AgAl4Co2 (R-3m) / PBEsol+SOC / magnetic moment: 0.16 μB per atom
CoPd2 (I4/mmm), (001) surface, 16.6 Å film / r2SCAN / magnetic moment: 0.91 μB per atom
NbO4V (C2/m), (110) surface, 3.7 Å film / r2SCAN / magnetic moment: 0.33 μB per atom
Fe2Ni3Pt5 (P4/mmm), (101) surface, 10.6 Å film / HISS / magnetic moment: 1.21 μB per atom
Co3Ni (P63/mmc), (0001) surface, 7.9 Å film / HISS (remark: doubtful: the cells may be in different spin or electronic states, so their differences needn't come from the stated change) / magnetic moment: 1.68 μB per atom
Co3In2O8 (C2/m), (110) surface, 9.9 Å film / r2SCAN / magnetic moment: 0.18 μB per atom
NiTi4Zn (P4/mmm), (110) surface, 8.4 Å film / HSE06 / magnetic moment: 0.44 μB per atom
Co3Fe4Ni2Pt (P4mm), (110) surface, 6.0 Å film / PBEsol / magnetic moment: 1.83 μB per atom
CoFeSi (Pnma), (010) surface, 7.4 Å film / LDA / magnetic moment: 0.92 μB per atom
FeLiO6PbSn (R3) / LDA+SOC / magnetic moment: 0.13 μB per atom
Cu2Ge3O8 (C2/m), (100) surface, 14.4 Å film / r2SCAN (remark: not the ground state) / magnetic moment: 0.15 μB per atom
Co2Cu3Pt2 (C2/m) / HSE06 / magnetic moment: 0.71 μB per atom